DFT results

## La2PAs [R-3m]
PET-OMAD-S (machine-learned potential) results
single-crystal elastic constant C44: 37.80 GPa
νH: 0.396
vL (polycrystal): 4.029 km/s
transverse acoustic velocity vT in polycrystalline form: 1.674 km/s
Debye temperature from elastic constants: 185.7 K

## ordered In₀.₅Ga₀.₅N [R3m], at 8 GPa
PET-OMAD-S (machine-learned potential) results
average volume per atom: 12.8 Å^3/atom